r2SCAN run on InGaZnO₄ in a low-density amorphous state at 4.75 g/cm³, O atom (neighbours Zn at 1.85 Å (which has 3 O), Ga at 1.90 Å (4 O), In at 2.12 Å (3 O); 2.68 Å from the defect) at an O vacancy (charge 0; the missing O was bonded to 2 In and 1 Zn; nearest metals In at 2.1 Å, In at 2.2 Å, Zn at 2.5 Å, Zn at 2.8 Å and Zn at 3.6 Å) (remark: such values missed their lab check; a learned potential made the glass) finished: nuclear quadrupole coupling constant C_Q of ¹⁷O = 4.88 MHz, quadrupolar asymmetry parameter η_Q = 0.76